First-principles data

At the RPBE level, a missing aluminum atom complexed with oxygen at an interstitial site in Al₄Ca (space group I4/mmm) (Al(4d) vacancy) (remark: not checked against measurements) shows a relative formation energy of O (most stable site = 0) under extreme Al-rich conditions, at which a native defect forms at no energy cost of 0.35 eV, a relative formation energy of O (most stable site = 0) under extreme Ca-rich conditions, at which a native defect forms at no energy cost of 0.00 eV and a formation energy relative to the most stable O site, at the midpoint of the chemical potential range of 0.03 eV.